Calculated properties

amorphous indium zinc tungsten oxide (Zn/(In+Zn+W) = 0.22, W/(In+Zn+W) = 0.06) | r²SCAN+rVV10 (remark: a learned potential made the glass) | mass per unit volume: 6.708 g/cm³ | Young's modulus: 98.858 GPa | mean coordination of the cations: 5.293 | avg. bond length: 2.112 angstrom | E_form: -1.777 eV per atom